DFT results

Compound  Symmetry  Theory  Bulk modulus B [GPa]
Th2Co6B  Fm-3m  r2SCAN meta-GGA  160
NiPdSn4  P4/mmm  r2SCAN meta-GGA  92
Ti6C3O2  C2/m  r2SCAN meta-GGA  213
Mg3Rh4B2  P2/m  r2SCAN meta-GGA  139
La3YS6  R-3  r2SCAN+rVV10  64
Ag2HgSiSe3S  Cm  r2SCAN+rVV10  46
HoCrO4Br  P-1  r2SCAN+U  71
ZrNi2Be3  P6/mmm  r2SCAN+rVV10  165
BaTe4O9  C2/c  r2SCAN meta-GGA  34
AgScSe2  P3m1  r2SCAN meta-GGA  63
Ga4SnSb2Te  I-4  r2SCAN+rVV10  51
Y3Ir3Zn  Cmcm  r2SCAN meta-GGA  124
Hf4N5  I4/m  r2SCAN meta-GGA  228
Rh2In3  P-3m1  r2SCAN meta-GGA  129
thortveitite-type Ca2As2O7  -  r2SCAN meta-GGA  88
ZrMoN2  Pnma  r2SCAN meta-GGA  291